According to optB88-vdW, orthorhombic Ba2CuO3 in Immm, No. 71 (remark: without LO-TO splitting) has a highest Γ-point phonon frequency of 427 cm⁻¹.
At the PET-OMAD-S (machine-learned potential) level, trigonal CaMg2Sb2 in P-3m1, No. 164 (P = 2 GPa) (remark: without LO-TO splitting) shows a highest Γ-point phonon frequency of 253 cm⁻¹.
At the DFT (PBEsol) level, AgInBr4 in I-4 (at 3 GPa) (remark: without LO-TO splitting) shows a highest Γ-point phonon frequency of 230 cm⁻¹.
At the optPBE-vdW level, rhombohedral LiThNS in R-3m, No. 166 (remark: without LO-TO splitting) shows a highest Γ-point phonon frequency of 550 cm⁻¹.
According to CAM-B3LYP+SOC, Al3GaSb2Bi2 in Fmm2 (-2% uniaxial strain along [010]) (remark: without LO-TO splitting) has a highest Γ-point phonon frequency of 336 cm⁻¹.
According to MACE-MPA-0 (machine-learned potential), monoclinic MgHg3SeSTe2 in Pm, No. 6 (remark: without LO-TO splitting) has a highest Γ-point phonon frequency of 267 cm⁻¹.
According to DFT (PBEsol), orthorhombic Ca2CuSi in Amm2, No. 38 (remark: without LO-TO splitting) has a highest Γ-point phonon frequency of 343 cm⁻¹.
At the DFT (PBEsol) level, trigonal HfTaGaC in P-3m1, No. 164 (remark: without LO-TO splitting) shows a highest Γ-point phonon frequency of 664 cm⁻¹.